Calculated properties

Si dangling bond (backed by two Ge and one Si) with added S near the interface of HfO2/SiO2 on Si0.75Ge0.25(001) strained to Si, 0.6 Å inside Si0.75Ge0.25 from its lower (001) interface with SiO2 (interface 4) by TASK (remark: one site in one model; shallow levels aren't counted; a lower structure may be missing; the passivant also bonds to other atoms) -> defect charge q stable over the whole Si0.75Ge0.25 bandgap -1 e
N dangling bond (backed by two Si) with O in place of the N near the interface of nitrided SiO2 on Si0.75Ge0.25(110) strained to Si, distance from interface 2 into the Si0.75Ge0.25: 0.2 Å by HSE06 (remark: one site in one model; shallow levels aren't counted) -> defect charge q stable over the whole Si0.75Ge0.25 bandgap 0.00 e